First-principles data

α-TiCl3, free-standing 2D crystal, thickness 1 layer
functional: rev-vdW-DF2
DOS near E_F (about ±0.2 eV): 0.699 states/eV per atom
spin polarization around the Fermi energy: 99.93 %
largest single-site spin moment (m_max): 0.834 μB

PtNiSi2 (010) surface (space group Pmc21, No. 26), 5.9 Å thin film
functional: DFT (PBEsol)
DOS near E_F (about ±0.2 eV): 0.636 states/eV per atom

FeNiB (space group Ima2, No. 46)
functional: DFT (PBEsol)
DOS near E_F (about ±0.2 eV): 0.789 states/eV per atom
spin polarization around the Fermi energy: -37.48 %
largest single-site spin moment (m_max): 1.863 μB

K, (001) surface slab, about 8 Å thick, with lead in place of the outermost potassium
functional: DFT (PBEsol)
remark: doubtful
DOS near E_F (about ±0.2 eV): 1.350 states/eV per atom

Ti2CN (space group P4/mmm), (110) surface, 8.5 Å film
functional: DFT (PBE)
DOS near E_F (about ±0.2 eV): 0.252 states/eV per atom

CuAuSn (100) surface (space group I4/mmm, No. 139), 8.1 Å thin film
functional: DFT (PBEsol)
remark: doubtful: the k-mesh, or the interpolation on it, may be too coarse
DOS near E_F (about ±0.2 eV): 0.324 states/eV per atom

CrB-type SrSi (001) surface, 12.1 Å thin film
functional: DFT (PBE)
remark: doubtful
DOS near E_F (about ±0.2 eV): 0.241 states/eV per atom

EuMnCoAs2 (space group I-4m2, No. 119)
functional: DFT (r2SCAN)
remark: doubtful
DOS near E_F (about ±0.2 eV): 0.731 states/eV per atom
spin polarization around the Fermi energy: 0.92 %

Pd (space group Fm-3m, No. 225)
functional: optB88-vdW
DOS near E_F (about ±0.2 eV): 2.080 states/eV per atom
average Fermi velocity: 2.981 10⁵ m/s

RuCo5 (space group P2/m), (001) surface, 6.2 Å film
functional: DFT (PBE)
remark: doubtful
DOS near E_F (about ±0.2 eV): 1.372 states/eV per atom

Sn (100) surface (space group Imma, No. 74), 8.6 Å thin film
functional: DFT (PBEsol)
remark: doubtful: the k-mesh, or the interpolation on it, may be too coarse
DOS near E_F (about ±0.2 eV): 0.599 states/eV per atom

CaC2-type LaC2 (001) surface, 13.1 Å thin film
functional: DFT (r2SCAN)
DOS near E_F (about ±0.2 eV): 0.332 states/eV per atom